GGA-PBE run on YSi₂NbO₈ (space group I-4), -2.4% biaxial strain parallel to (001) finished: energy relative to the unstrained cell = 16.67 meV/atom, mean in-plane stress, positive in tension = -10.93 GPa
MEAM (force field) run on Pt2Mo-type VNi2 (space group Immm), +4.5% uniaxial strain along [100], other dimensions held (remark: doubtful: it relaxed to a cell whose proportions differ from the given one's by over 8%) finished: energy relative to the unstrained cell = 20.42 meV/atom, uniaxial stress, positive in tension = 11.34 GPa
GGA-PBEsol run on Cs6AuCuO2 (space group P-6m2), +1% biaxial strain in the (0001) plane, other dimensions held finished: energy relative to the unstrained cell = 0.358 meV/atom
MACE-MPA-0 (machine-learned potential) run on lithium nickel dioxide (space group C2/m), (100) in-plane biaxial strain of +4.5%, no out-of-plane cell relaxation finished: energy relative to the unstrained cell = 27.45 meV/atom, mean in-plane stress, positive in tension = 10.27 GPa
MACE-MPA-0 (machine-learned potential) run on RuRh2CoAl4 (space group P4mm), -2.25% biaxial strain in the (001) plane, other dimensions held finished: energy relative to the unstrained cell = 20.74 meV/atom, mean in-plane stress, positive in tension = -11.98 GPa
PET-OMat-S (machine-learned potential) run on lanthanum oxyselenide (space group P-3m1), +2% axial strain along [0001] at fixed cross-section finished: energy relative to the unstrained cell = 3.997 meV/atom, uniaxial stress, positive in tension = 2.972 GPa
LDA run on TiNbO₄ (space group I-4m2), uniaxial [110] strain of +1.6% (remark: doubtful) finished: energy relative to the unstrained cell = 1.296 meV/atom, uniaxial stress, positive in tension = 2.395 GPa
SevenNet-0 (machine-learned potential) run on PtPdSi₂ (space group Pmn2₁), (001) in-plane biaxial strain of -3%, no out-of-plane cell relaxation finished: energy relative to the unstrained cell = 27.71 meV/atom, mean in-plane stress, positive in tension = -10.33 GPa